When cristobalite-type phosphorus oxynitride in #24 (at 600 K) is calculated with r²SCAN, the lattice thermal conductivity along the a axis is 24 W/(m·K), the lattice thermal conductivity along [010] is 28 W/(m·K) and the lattice part of the thermal conductivity along c is 22 W/(m·K).
We ran r2SCAN and r2SCAN+rVV10 on POF in #4 and found that its optical dielectric constant is 2.69, its ε$_{ionic}$ is 1.74, its index of refraction (n) is 1.64, its birefringence Δn is 0.237, its reflectance R (hν < E$_{g}$) is 0.059 and its clamped-ion polarisability is 3.91 Å³ per formula unit.
When Ti8AlC4 in I4/m is calculated with r²SCAN, the electrical resistivity along the a axis at room temperature is 87 micro-ohm cm and the ρ (I ∥ c) at room temperature is 29 micro-ohm cm.
When strontium orthogermanate in #14 is calculated with HSE06, the optical dielectric constant is 3.11, the index of refraction (n) is 1.76, the birefringence Δn is 0.033, the reflectance R (hν < E$_{g}$) is 0.076 and the clamped-ion polarisability is 10.3 Å³ per formula unit.